Calculated properties

W(110)–monoclinic HfO2(010)–W(110) junction with O added at an areal density of 5.6 nm⁻², interstitial H (1.3 Å outside the electrode's outer plane; nearest its centre are H at 0.0 Å, W at 1.9 Å and W at 1.9 Å) in a stack by PBEsol on r²SCAN geometries (remark: atoms' shifts narrowly missed their lab check; one small model of the interface) → initial-state W 4f binding-energy shift caused by the defect (one atom 1.9 Å from the defect's centre, the lower in value of 2 sorts there) 0.10 eV, initial-state W 4f binding-energy shift caused by the defect (one atom 1.9 Å from the defect's centre, the higher in value of 2 sorts there) 0.22 eV, initial-state Hf 4f binding-energy shift caused by the defect (one atom 2.2 Å from the defect's centre) 0.19 eV, initial-state O 1s binding-energy shift caused by the defect (one atom 2.3 Å from the defect's centre) -0.04 eV, initial-state O 1s binding-energy shift caused by the defect (one atom 2.4 Å from the defect's centre) 0.33 eV, initial-state O 1s binding-energy shift caused by the defect (one atom 2.6 Å from the defect's centre) 0.12 eV
metal-insulator-metal stack (amorphous SiO2, W(110) electrodes, O excess of 1.8 atoms/nm²), interstitial O (3.6 Å into the electrode from the electrode's outer plane; nearest its centre are O at 0.0 Å, W at 2.0 Å and W at 2.0 Å) in a stack by PBEsol on r²SCAN geometries (remark: atoms' shifts narrowly missed their lab check; one small model of the interface; the stack has a lower, rebuilt form) → initial-state W 4f binding-energy shift caused by the defect (one atom 3.3 Å from the defect's centre) -0.01 eV, initial-state W 4f binding-energy shift caused by the defect (mean over 2 atoms 3.5 Å from the defect's centre) 0.01 eV, initial-state W 4f binding-energy shift caused by the defect (mean over 2 atoms 3.6 Å from the defect's centre) 0.01 eV, initial-state W 4f binding-energy shift caused by the defect (mean over 2 atoms 3.7 Å from the defect's centre) -0.01 eV, initial-state W 4f binding-energy shift caused by the defect (mean over 2 atoms 3.8 Å from the defect's centre) 0.02 eV